* GaInNSb in Pmn2<sub>1</sub>, (100) slab, slab thickness = 9.6 Å: GAM conduction band minimum below the vacuum level 4.2 eV
* RbCrVCl6 in P312, (11-20) surface, 9.3 Å film: LDA conduction band minimum below the vacuum level 4.9 eV
* BaIrGaO6 in P312, (11-20) surface, 7.8 Å film: LDA conduction band minimum below the vacuum level 5.8 eV
* Zn<sub>2</sub>CdMgTe<sub>4</sub> in P3m1, (11-20) slab, slab thickness = 6.6 Å: r2SCAN+rVV10 conduction band minimum below the vacuum level 3.3 eV
* Si2Se, neutral Se-on-Si antisite (next to 2 Se and 2 Si) in a sheet, 24-atom cell: LDA (remark: doubtful) conduction band minimum below the vacuum level 4.7 eV
* Bi<sub>3</sub>NaO<sub>4</sub>Br<sub>2</sub> in Amm2, (110) slab, slab thickness = 3.9 Å: HSE06 conduction band minimum below the vacuum level 2.7 eV
* AgYS<sub>2</sub> in C2/m, (100) slab, slab thickness = 13.0 Å: HISS+SOC conduction band minimum below the vacuum level 2.3 eV
* K2PtCl6-type K2TiCl6(111) slab, 16.9 Å slab: HSE06 conduction band minimum below the vacuum level 4.1 eV
* ScIn2N3 in Immm, (010) surface, 7.0 Å film: HSEsol conduction band minimum below the vacuum level 3.1 eV
* Sn<sub>2</sub>SrAs<sub>2</sub> in R-3m, (11-20) slab, slab thickness = 8.4 Å: r2SCAN conduction band minimum below the vacuum level 3.6 eV
* Fe<sub>2</sub>P<sub>2</sub>O<sub>7</sub> in P2<sub>1</sub>/c, (010) slab, slab thickness = 4.9 Å: GAM conduction band minimum below the vacuum level 4.6 eV
* Sr2AsCl in R-3m, (11-20) surface, 4.5 Å film: LDA conduction band minimum below the vacuum level 1.9 eV
* ZnCa<sub>5</sub>O<sub>6</sub> in C2/m, (010) slab, slab thickness = 14.9 Å: vdW-DF3-opt2 conduction band minimum below the vacuum level 2.0 eV
* GdO<sub>2</sub> in C2/m, (010) slab, slab thickness = 3.9 Å: r2SCAN conduction band minimum below the vacuum level 1.3 eV
* SnCdPb<sub>2</sub>Se<sub>4</sub> in R3m, (11-20) slab, slab thickness = 6.3 Å: HSE12 conduction band minimum below the vacuum level 4.2 eV
* Hf3Zr2SSe9 in Cm, sheet, 1 layer: r2SCAN+D3(BJ) conduction band minimum below the vacuum level 5.1 eV
* GaMnMg<sub>2</sub>N<sub>4</sub> in Pmn2<sub>1</sub>, (010) slab, slab thickness = 11.4 Å: HISS conduction band minimum below the vacuum level 2.9 eV
* NaBH<sub>3</sub> in P-1, (110) slab, slab thickness = 11.2 Å: HSE06 conduction band minimum below the vacuum level 0.6 eV
* GaCd<sub>2</sub>AgSe<sub>4</sub> in I-42m, (100) slab, slab thickness = 9.0 Å: r2SCAN conduction band minimum below the vacuum level 4.7 eV
* In2Al3Sb5 in I-4m2, (100) surface, 4.5 Å film: HISS conduction band minimum below the vacuum level 3.5 eV
* ZnNaKO<sub>2</sub> in C2/c, (001) slab, slab thickness = 6.7 Å: r2SCAN+rVV10 conduction band minimum below the vacuum level 1.9 eV
* RhPoAt in C2/m, nanosheet, 3L: r2SCAN+D3(BJ) conduction band minimum below the vacuum level 4.1 eV
* ordered InP<sub>0.5</sub>As<sub>0.5</sub> in Pmn2<sub>1</sub>, (100) slab, slab thickness = 10.6 Å: MGGAC conduction band minimum below the vacuum level 4.1 eV
* RhTeBr in P3m1, sheet, 1 layer: HSE06+D3(BJ) (remark: doubtful) conduction band minimum below the vacuum level 3.7 eV
* Bi<sub>2</sub>STeI<sub>2</sub>, nanosheet: BLYP (remark: doubtful) conduction band minimum below the vacuum level 4.5 eV
* Ir<sub>2</sub>S<sub>3</sub> in Pbcn, (010) slab, slab thickness = 9.0 Å: vdW-DF2 conduction band minimum below the vacuum level 5.3 eV
* CuLaO<sub>3</sub> in Ama2, (010) slab, slab thickness = 12.7 Å: r2SCAN+rVV10 conduction band minimum below the vacuum level 4.0 eV
* AsP, nanosheet: HSE06 conduction band minimum below the vacuum level 3.8 eV
* AgCuIn2Se4 in I-42m, (100) surface, 11.8 Å film: HLE16 conduction band minimum below the vacuum level 6.4 eV
* ScHfTaO6 in P42nm, (100) surface, 9.6 Å film: HSEsol conduction band minimum below the vacuum level 3.6 eV
* Sr3BeN2O in P4/mmm, (110) surface, 10.6 Å film: HISS conduction band minimum below the vacuum level 1.4 eV
* Rb3Li2I5 in Immm, (010) surface, 6.1 Å film: PBEsol conduction band minimum below the vacuum level 1.9 eV